First-principles data

A Mn dopant on a Si site in 4H-SiC (No. 186) (4H polytype, charge -2, spin 5/2, on the hexagonal site of Si, about C3v symmetry, nucleus: C with 3 Si at 1.81 to 1.82 Å and 1 Mn at 2.07 Å, 2.07 Å from the atom with the most spin) was studied in r2SCAN on HSE06 geometries (remark: in a test radical the isotropic part was over 25% off the all-electron value), where its isotropic ¹³C hyperfine coupling a equals -2.90 MHz and its axial ¹³C hyperfine coupling b (A∥ = a + 2b) equals 1.07 MHz.
Within r2SCAN, the Σ3 (77-5)/(-1 -1 11)[1-10] asymmetric tilt grain boundary in rock-salt TiN (remark: not checked against measurements) is found to have a work of separation to the crystal's plain, relaxed faces of 2.66 J/m² and a work of cleaving the perfect crystal on the boundary's planes of 5.13 J/m².
Within ωB97X-D3(BJ), gaseous SiHCl⁻ (doublet, anion of: chlorosilylene) is found to have a Si-H distance of 1.541 Å, a Si-Cl distance of 2.240 Å and a Cl-Si-H angle of 93 degrees.
a single W adatom on Mo(110) with 0.25 ML In substituted into the top layer was studied in transition-state theory on PBEsol with r2SCAN+rVV10's prefactor (remark: not checked against measurements; the added element's arrangement is assumed; the prefactor is assumed, and may be tenfold off), where its rate per path of exchange with a surface atom (25 °C) equals 2.3e-27 s⁻¹, its rate per path of exchange with a surface atom (100 °C) equals 2.1e-19 s⁻¹, its rate per path of exchange with a surface atom (250 °C) equals 2.4e-10 s⁻¹ and its rate per path of exchange with a surface atom (400 °C) equals 2.6e-05 s⁻¹.
Within LAK, interstitial fluorine in an m-HfO2(010) stack contacted on both sides by Pt(111) electrodes (1.9 Å from the outermost electrode layer at interface 1, areal density 9.4×10¹³ cm⁻²) (remark: one site in one model; run without spin; only its sign was checked against measurements) is found to have a shift of the electron barrier (positive if the effective work function rises) of 0.08 eV.
Within PBE0-D3(BJ)//ωB97X-D3(BJ), the gas-phase dissociation CoCp(CO)2 → Co(CO)2 + Cp (remark: not checked against measurements) is found to have a bond dissociation energy at 0 K of 3.38 eV.
Within r2SCAN, a Zn atom (bonded to 4 O; 3.42 Å from the defect) at interstitial H (charge +1; as a hydroxyl; nearest metals Zn at 2.3 Å, Ga at 2.5 Å, Zn at 2.6 Å, Ga at 2.7 Å and Zn at 3.4 Å) in InGaZnO4 in the amorphous phase (remark: such values missed their lab check; a learned potential made the glass) is found to have a quadrupole coupling C_Q of ⁶⁷Zn of 32.4 MHz and a field-gradient asymmetry η of 0.23.
Within PBEsol on HSE06 geometries, a H interstitial defect in cubic Y2O3 (charge 0, spin 1/2, about C3 symmetry, nucleus: Y with 6 O at 2.25 to 2.33 Å, 4.43 Å from the atom with the most spin, mean of 3 alike) (remark: this charge is never the stable one) is found to have a net spin on the atom (in its Voronoi cell) of 0.002 electrons.
Within harmonic transition-state theory on optB88-vdW//rev-vdW-DF2, the reaction MoF5* + SiI3* → MoF4* + SiFI3* on Si-terminated tetragonal MoSi2(112) (remark: the same calculation in rev-vdW-DF2 missed its lab check on barriers; an adsorbate has partly split; only an estimate, as no saddle converged) is found to have a log10 of the backward rate constant in s⁻¹ (300 °C, per site at unit coverages) of -16.0.
C at the Σ7 (111) twist grain boundary in fcc Cu (one solute atom per 1.16 nm²) was studied in r2SCAN (remark: this method missed its lab check), where its segregation energy from an interstitial site in bulk Cu (negative if bound) (most stable site) equals -0.58 eV.
the aqueous cleavage of the Ge-O bond of Ge(OH)3-OSiH3 (a cluster model of SiGe's oxide) by acetic acid (3 additional explicit H₂O, etchant at 1 mol L⁻¹, alternative pathway (associative) rather than the lowest found) was studied in ωB97M-V/SMD//B3LYP-D4 (remark: this method missed its lab check), where its Gibbs energy barrier at 25 °C (largest rise from the reactants or any minimum reached first) equals 67.5 kJ/mol.
A Cl atom (bonded to 2 Hf of the surface) of reacted SiCl4 (split into Cl3Si (on Hf and O) and Cl (on Hf)) on clean (-111)-oriented monoclinic HfO2 surface (adsorbate coverage of 0.76 per nm²) was studied in r2SCAN on r2SCAN+rVV10 geometries (remark: other products may be lower), where its Bader charge of Cl (ground state) equals -0.72 e, its Bader charge of Cl (with the core hole, counting its charge) equals 0.01 e and its adsorbate's gain of Bader electrons with the core hole (which overstates the charge transfer) equals 0.23.
Within r2SCAN, tetragonal As1 Pd3 (No. 82) (geometry optimized at the r²SCAN level) is found to have a mean Fermi velocity of 3.56 ×10⁵ m/s.
Within r2SCAN, an O atom (bonded to 1 In, 1 Ga and 1 Zn; 3.99 Å from the defect) at interstitial H (charge +1; as a hydroxyl; nearest metals Zn at 2.5 Å, Zn at 2.5 Å, In at 2.5 Å, Ga at 2.8 Å and Ga at 2.8 Å) in In-Ga-Zn oxide (amorphous, 4:2:3 metal atomic ratio) (remark: such values missed their lab check; a learned potential made the glass) is found to have a quadrupole coupling C_Q of ¹⁷O of 4.62 MHz and a field-gradient asymmetry η of 0.42.
Within LDA on r2SCAN+rVV10 geometries, a wurtzite-phase AlN(0001) layer between two vanadium (110) contacts held at the same potential (tFE = 8 cation layers, V (bcc) strained to the FE, abrupt interfaces, single domain) (remark: the same calculation in HSE06 missed its lab check) is found to have an electron barrier (interface that the polarization points away from) of 1.55 eV, an electron barrier (interface that the polarization points toward) of 2.49 eV, a hole barrier (interface that the polarization points away from) of 2.80 eV and a hole barrier (interface that the polarization points toward) of 1.86 eV.
the gas-phase dissociative ionization e⁻ + Ru(CO)2(CNMe) → Ru(CO)2⁺ + CNMe + 2 e⁻ (CNMe: methyl isocyanide) was studied in CCSD(T)//ωB97X-D3(BJ) (remark: not checked against measurements), where its thermochemical threshold energy at 0 K equals 9.52 eV.
Within scalar-relativistic Hartree-Fock, the isolated neutral Al–Br diatomic system (lowest potential curve found, separated-atom asymptote set to zero) (remark: not checked against measurements) is found to have an interaction energy (1.8 Å apart) of -0.454 eV and an interaction energy (2 Å apart) of -2.663 eV.
A C atom (in C2H6Al; bonded to 3 H and Al) of reacted AlMe2Cl (split into C2H6Al (on Ru) and Cl (on Al and Ru)) on bare RuAl(110) (coverage 1.00 per nm²) was studied in RPBE ΔSCF on r2SCAN+rVV10 geometries (remark: its lab check passed, but had no case like this; other products may be lower), where its core-level C 1s binding energy (from the Fermi level, calibrated to one measured line) equals 283.41 eV.
tetragonal B2 Mo3 (No. 127) ((100) surface orientation, in-plane transport direction orthogonal to [001], no grain boundaries, purely diffuse surface scattering) was studied in r2SCAN + a Boltzmann size-effect model (remark: not checked against measurements; its bulk resistivity comes from a calculation that missed its lab check), where its square-wire resistivity at 295 K (5 nm wide) equals 35.3 μΩ cm, its square-wire resistivity at 295 K (10 nm wide) equals 26.8 μΩ cm and its square-wire resistivity at 295 K (20 nm wide) equals 22.7 μΩ cm.
Tc on Zr's site in monoclinic ZrO2 (P21/c) (in its lowest form at each charge) was studied in r2SCAN (remark: not checked against measurements), where its transition level above valence band (+1/0) equals 1.48 eV, its pressure coefficient of the transition level's height above the valence band (+1/0) equals 36 meV/GPa and its pressure coefficient of the transition level's depth below the conduction band (+1/0) equals -35 meV/GPa.
A Br atom (in Br4Hf; bonded to Hf, and to W of the surface; one of 2 alike) of reacted HfBr4 (split into Br2Hf (on W) and 2 × Br (on W)) on clean W(110) (adsorbate coverage of 0.88 per nm²) was studied in PBEsol ΔSCF on r2SCAN+rVV10 geometries (remark: its lab check passed, but had no case like this; other products may be lower), where its core-level Br 3d5/2 binding energy (from the Fermi level, calibrated to one measured line) equals 69.49 eV.
Within RPBE on r2SCAN+rVV10 geometries, one Pt atom on free-standing graphene with a single C vacancy, at 2% biaxial tension (remark: the same calculation in r2SCAN+rVV10 missed its lab check) is found to have a binding energy (at its deepest site, against the free atom, positive if bound) of 6.99 eV, an energy relative to the free atom (at the transition state for passing through) of -4.28 eV, an energy relative to an adatom on the pristine sheet (at its deepest site) of -5.81 eV and an energy relative to an adatom on the pristine sheet (at the transition state for passing through) of -3.10 eV.
Within r2SCAN+rVV10, a free-standing (211) slab of antipolar orthorhombic (Pbca) Hf0.5Zr0.5O2 with 2 cation layers (orientation given in the axes of a 10.0 × 5.2 × 5.1 Å cell, Hf planes alternating with Zr planes, both faces clean) (remark: the same calculation in HSE06 missed its lab check; it may have no barrier to the lower form; only metastable; the k-mesh can miss a band edge) is found to have an ionisation energy (from the bulk band edge, face with the higher vacuum level) of 7.39 eV and an ionisation energy (from the bulk band edge, face with the lower vacuum level) of 7.36 eV.
Within CCSD(T)//ωB97X-D3(BJ), the process e⁻ + GeH2(OH)2 → GeH2(OH)⁻ + OH (DEA, gas phase) (remark: not checked against measurements) is found to have a thermochemical threshold energy at 0 K of 2.83 eV.
Within r2SCAN, a freestanding 0.76 nm thick membrane with (110) surface orientation, made of cubic Ni1 Si2 (No. 225) (thickness of 4 atomic planes) is found to have a relaxed interlayer spacing (layers 1 and 2 from the top) of 1.887 Å, a relaxed interlayer spacing (layers 2 and 3 from the top) of 1.917 Å and a relaxed interlayer spacing (layers 3 and 4 from the top) of 1.887 Å.
Within PBE0-D3(BJ), gaseous ReO3(OtBu) is found to have a shortest Re-O distance (centre to ligand) of 1.692 Å, a longest Re-O distance (centre to ligand) of 1.828 Å, an intrinsic atomic orbital charge on the central Re of 2.09 e and a Bader charge on the central Re of 2.95 e.
Within r2SCAN-D4//ωB97X-D3(BJ), the gas-phase dissociative electron attachment e⁻ + IrCp(CO)(PH3) → IrCp(PH3)⁻ + CO (remark: not checked against measurements) is found to have a thermochemical threshold energy at 0 K of 2.32 eV.
Within r2SCAN + T-matrix and Boltzmann transport, a Mo dopant on an Al site in alpha-Al2O3 (No. 167) (q = +3, defect density 1×10²⁰ cm⁻³, without phonon-carrier scattering, orientational average) (remark: this method missed its lab check on dopants that give free carriers; the defect's scattering is probably a little low; may not be converged in the phonon mesh) is found to have a lattice thermal conductivity at 300 K (with only the defect's force-constant change) of 30.2 W/(m K).
Within ωB97X-D3(BJ), the pre-reaction complex of the gas-phase protolysis Ga(CH3)3 + HCOOH → Ga(HCOO)(CH3)2 + CH4 (spin singlet) is found to have a Ga-C distance (bond that the reaction breaks) of 2.02 Å, a Ga-C Mayer bond order (bond that the reaction breaks) of 0.91, a H-O distance (bond that the reaction breaks) of 0.99 Å, a H-O Mayer bond order (bond that the reaction breaks) of 0.90, a Ga-O distance (bond that the reaction forms) of 2.20 Å and a Ga-O Mayer bond order (bond that the reaction forms) of 0.27.
Within CCSD(T)//ωB97X-D3(BJ), the gas-phase ion-pair formation e⁻ + SeH(NMe2) → Se(NMe2)⁺ + H⁻ + e⁻ (remark: not checked against measurements) is found to have a thermochemical threshold energy at 0 K of 9.64 eV.
Within HSE06 + Boltzmann transport with a constant relaxation time, tetragonal Ge1 Hf1 Te1 (No. 129) (geometry optimized at the r²SCAN level) (remark: the same calculation in r2SCAN missed its lab check on Hall coefficients for a constant mean free path; so anisotropic that a polycrystal's value can lie far from the mean) is found to have an ordinary weak-field Hall coefficient at 295 K (negative if electron-like) (field along a) of -1.42 ×10⁻¹⁰ m³/C, an ordinary weak-field Hall coefficient at 295 K (negative if electron-like) (field along c) of 1.59 ×10⁻¹⁰ m³/C and an ordinary weak-field Hall coefficient at 295 K (negative if electron-like) (averaged over directions) of -0.419 ×10⁻¹⁰ m³/C.
Cl⁻ production by DEA to gas-phase SiHCl2Br with SiHClBr as the neutral fragment was studied in B2GP-PLYP-D3(BJ)//ωB97X-D3(BJ) (remark: not checked against measurements), where its thermochemical threshold energy at 0 K equals 1.09 eV.